Calculated properties

When BaCa$_{5}$O$_{6}$ (C2/m) (biaxially strained by +1.5% in the (001) plane) is calculated with DFT-r2SCAN (remark: doubtful), the average electron effective mass is 0.56 m_0.